DFT results

Formula & Space group & Case & Functional & Ionization potential (IP) [eV] \\
\hline
OsRuSrO6 & P312 & (11-20) slab, 5.3 Å thick film & GGA-PBEsol & 4.11 \\